Calculations on KB3C in Pnma, orthorhombic with r²SCAN yield a magnetization M of 0.00 μ_B/atom.

Calculations on Al3Fe3YLu2 in Imma, orthorhombic with r²SCAN (remark: the magnetic order is undecided) yield a magnetization M of 0.65 μ_B/atom.

Calculations on NdSeS in Immm, orthorhombic with r2SCAN+rVV10 (remark: 4f moments left out) yield a magnetization M of 0.00 μ_B/atom.

With r²SCAN, we obtain for TaKSe3 in R3m, rhombohedral a magnetization M of 0.00 μ_B/atom.

With r²SCAN, we obtain for CaO2 in I41/acd a magnetization M of 0.00 μ_B/atom.

Calculations on TcMnBa2O6 in P-6m2, hexagonal with r2SCAN+U yield a magnetization M of 0.00 μ_B/atom.

Calculations on CsSbS2 in P2_1/c, monoclinic with r2SCAN+rVV10 yield a magnetization M of 0.00 μ_B/atom.

With r2SCAN+rVV10, we obtain for LaPbCsF6 in P3, trigonal a magnetization M of 0.00 μ_B/atom.